Calculated properties

Task: estimate the r2SCAN result for Ti$_2$Rh$_9$Cu intermetallic (space group P4/mmm, No. 123).
Answer: E$_f$ -0.43 eV per atom

Task: estimate the r2SCAN result for MnPdS2 (space group R-3m).
Answer: E$_f$ -0.58 eV per atom

Task: estimate the r2SCAN+rVV10 result for the cesium barium lanthanum bromide CsBa$_2$LaBr$_8$ (space group Pmmm, No. 47).
Answer: E$_f$ -2.33 eV per atom

Q: What does r2SCAN+rVV10 give for LiSrTeBr (space group R-3m, No. 166)?
A: The E$_f$ is -1.84 eV per atom.

Task: estimate the r2SCAN result for the lithium yttrium chromium oxide LiYCr$_2$O$_8$ (space group I-4m2, No. 119).
Answer: E$_f$ -2.38 eV per atom

Task: estimate the r2SCAN result for Ba$_2$Sr$_2$Cu intermetallic (space group P4/mmm, No. 123).
Answer: E$_f$ 0.03 eV per atom

Task: estimate the r2SCAN+rVV10 result for C$_{12}$H$_{12}$O$_2$ (space group P2$_1$/c, No. 14).
Answer: E$_f$ -0.16 eV per atom

Task: estimate the r2SCAN result for Ag4SF4 (space group C2/m).
Answer: E$_f$ -1.01 eV per atom

Q: What does r2SCAN give for the barium aluminum ruthenium oxide Ba$_5$AlRu$_2$O$_{11}$ (space group Pnma, No. 62)?
A: The E$_f$ is -2.54 eV per atom.

Q: What does r2SCAN give for Fe$_2$MnSn intermetallic (space group I4mm, No. 107)?
A: The E$_f$ is 0.11 eV per atom.

Q: What does r2SCAN+rVV10 give for C$_8$H$_7$ClO (space group P2$_1$2$_1$2$_1$, No. 19)?
A: The E$_f$ is -0.16 eV per atom.

Task: estimate the r2SCAN result for Chevrel-phase SmMo$_6$Se$_8$.
Answer: E$_f$ -0.85 eV per atom

Q: What does r2SCAN give for La4B3C4 (space group P2/m)?
A: The E$_f$ is -0.45 eV per atom.

When KNa2 (P63/mmc) is measured, the formation enthalpy is -3.13 kJ/mol (C14).
Q: What does r2SCAN give for KNa$_2$ intermetallic (space group P6$_3$/mmc, No. 194)?
A: The E$_f$ is 0.00 eV per atom.

Task: estimate the r2SCAN+U result for V$_4$OF$_{11}$ (space group C2, No. 5).
Answer: E$_f$ -3.11 eV per atom

Q: What does r2SCAN give for Y$_8$PtGa$_2$ intermetallic (space group C2/m, No. 12)?
A: The E$_f$ is -0.49 eV per atom.